{"compound": "β-Ga2O3 (C2/m) with Mn on 4.17% of the Ga sites (1.6×10²¹ cm⁻³)", "system": "periodic array of neutral dopants, site beside 6 O, at the undoped r2SCAN lattice, site symmetry m, no spin-orbit coupling", "method": "HSE06 on r²SCAN geometries", "remark": "not checked against measurements; another form is close in energy, and other methods may prefer it", "Mn-projected weight of the conduction-band edge [%]": 2.6, "minority-spin CBM minus majority-spin CBM [eV]": 0.009}